Simulation summary

Within SevenNet-0 (machine-learned potential), Bi$_3$Sc$_4$Se (Cmmm) (Immm-ordered, unlike-pair fraction 42%) is found to have a total energy with respect to the Cmmm-ordered phase of 0.000 meV atom⁻¹.